| Formula | Space group | Method | Result |
|---|---|---|---|
| Nb₂AuAl₃ | P6₃/mmc, no. 194 | DFT-r2SCAN | electrons per atom (filled shells, Nb 4d) 4.4; band centre from the Fermi level (filled shells, Nb 4d) -1.89 eV; electrons per atom (filled shells, Au 5d) 9.5; band centre from the Fermi level (filled shells, Au 5d) -6.30 eV; electrons per atom (filled shells, Al 3p) 2.4; band centre from the Fermi level (filled shells, Al 3p) -3.96 eV |
| Ba₃BiO₃Cl₃ | Pnma, no. 62 | r²SCAN+rVV10 | electrons per atom (filled shells, Ba 5p) 5.9; band centre from the valence band top (filled shells, Ba 5p) -10.54 eV; electrons per atom (filled shells, Bi 6s) 1.5; band centre from the valence band top (filled shells, Bi 6s) -7.56 eV; electrons per atom (filled shells, Bi 6p) 1.6; band centre from the valence band top (filled shells, Bi 6p) -2.22 eV |
| Zr₄IrCu | P4/mmm, no. 123 | DFT-r2SCAN | electrons per atom (filled shells, Zr 4d) 3.1; band centre from the Fermi level (filled shells, Zr 4d) -1.80 eV; electrons per atom (filled shells, Ir 5d) 8.0; band centre from the Fermi level (filled shells, Ir 5d) -3.32 eV; electrons per atom (filled shells, Cu 3d) 9.7; band centre from the Fermi level (filled shells, Cu 3d) -3.32 eV |
| ytterbium iron garnet (Yb₃Fe₅O₁₂) | - | r²SCAN+U | electrons per atom (filled shells, Yb 5d) 1.1; band centre from the valence band top (filled shells, Yb 5d) -3.73 eV; electrons per atom (filled shells, Yb 4f) 13.1; band centre from the valence band top (filled shells, Yb 4f) -1.72 eV; electrons per atom (filled shells, Fe 3d) 5.7; band centre from the valence band top (filled shells, Fe 3d) -5.51 eV |
| CaPd₃Au | Imma, no. 74 | DFT-r2SCAN | electrons per atom (filled shells, Pd 4d) 9.5; band centre from the Fermi level (filled shells, Pd 4d) -2.48 eV; electrons per atom (filled shells, Au 5d) 9.8; band centre from the Fermi level (filled shells, Au 5d) -4.23 eV |
| Y₅Al₂Te | I4/mcm, no. 140 | DFT-r2SCAN | electrons per atom (filled shells, Y 4d) 2.1; band centre from the Fermi level (filled shells, Y 4d) -1.53 eV; electrons per atom (filled shells, Al 3p) 2.5; band centre from the Fermi level (filled shells, Al 3p) -1.62 eV; electrons per atom (filled shells, Te 5s) 1.6; band centre from the Fermi level (filled shells, Te 5s) -12.61 eV |
| C₉H₆F₃NOS | P2₁, no. 4 | r²SCAN+rVV10 | electrons per atom (filled shells, N 2p) 3.5; band centre from the valence band top (filled shells, N 2p) -3.94 eV; electrons per atom (filled shells, S 3p) 3.8; band centre from the valence band top (filled shells, S 3p) -3.29 eV; electrons per atom (filled shells, F 2p) 5.2; band centre from the valence band top (filled shells, F 2p) -6.07 eV |
| Pb₂Ti₃O₈ | C2/m, no. 12 | r²SCAN+rVV10 | electrons per atom (filled shells, Pb 6s) 1.8; band centre from the valence band top (filled shells, Pb 6s) -5.76 eV; electrons per atom (filled shells, Pb 6p) 0.9; band centre from the valence band top (filled shells, Pb 6p) -3.86 eV; electrons per atom (filled shells, Ti 3d) 1.9; band centre from the valence band top (filled shells, Ti 3d) -4.07 eV |
| NiFe₅(PO₄)₆ | P1, no. 1 | r²SCAN+U | electrons per atom (filled shells, O 2p) 5.1; band centre from the valence band top (filled shells, O 2p) -3.03 eV |
| Fe2Rh5Ge | Pbam | DFT-r2SCAN | electrons per atom (filled shells, Fe 3d) 6.4; band centre from the Fermi level (filled shells, Fe 3d) -3.79 eV; electrons per atom (filled shells, Rh 4d) 8.4; band centre from the Fermi level (filled shells, Rh 4d) -2.76 eV; electrons per atom (filled shells, Ge 4s) 1.3; band centre from the Fermi level (filled shells, Ge 4s) -9.91 eV |
| ScAl₂ | Cmmm, no. 65 | DFT-r2SCAN | electrons per atom (filled shells, Sc 3d) 2.1; band centre from the Fermi level (filled shells, Sc 3d) -1.69 eV; electrons per atom (filled shells, Al 3p) 2.2; band centre from the Fermi level (filled shells, Al 3p) -3.06 eV |
| Cs₄LaCe₃Se₈ | R3̄m, no. 166 | r²SCAN+rVV10 | electrons per atom (filled shells, Cs 5p) 6.0; band centre from the valence band top (filled shells, Cs 5p) -9.38 eV; electrons per atom (filled shells, La 5d) 1.7; electrons per atom (filled shells, La 4f) 0.2; band centre from the valence band top (filled shells, La 4f) -2.04 eV; electrons per atom (filled shells, Ce 5d) 1.7 |